Formula & Space group & Method & Result \\
\hline
Nb4NiSi & P4/mcc, #124 & r²SCAN & D_calc 7.96 g/cm3; decomposition energy (negative if stable) 50 meV atom⁻¹; atomisation energy per atom 6.24 eV per atom; density of states at the Fermi energy 0.85 per eV per atom \\
Nb11Ga4 & P2/m & PBEsol & D_calc 8.59 g/cm3; decomposition energy (negative if stable) 33 meV atom⁻¹; density of states at the Fermi energy 0.80 per eV per atom \\